Simulation summary

| Formula | Symmetry | Theory | Result |
|---|---|---|---|
| Al2 Si4 W3 | No. 5 | DFT-r2SCAN | ε″ (interband, 0.5 eV) 26; ε″ (interband, 0.75 eV) 15; ε″ (interband, 1 eV) 8.2; ε″ (interband, 1.25 eV) 5.0; ε″ (interband, 1.5 eV) 6.0; ε″ (interband, 2 eV) 14 |
| Ba2 Pd1 Zn5 | No. 63 | DFT-r2SCAN | ε″ (interband, 0.5 eV) 92; ε″ (interband, 0.75 eV) 63; ε″ (interband, 1 eV) 46; ε″ (interband, 1.25 eV) 38; ε″ (interband, 1.5 eV) 26; ε″ (interband, 2 eV) 17 |
| Sr4PtAu | P4/mmm | DFT-r2SCAN | ε″ (interband, 3 eV) 2.3; ε″ (interband, 5 eV) 5.0 |
| SrIn2Ge | P21/m | DFT-r2SCAN | ε″ (interband, 0.5 eV) 52; ε″ (interband, 0.75 eV) 37; ε″ (interband, 1 eV) 30; ε″ (interband, 1.25 eV) 27; ε″ (interband, 1.5 eV) 25; ε″ (interband, 2 eV) 24 |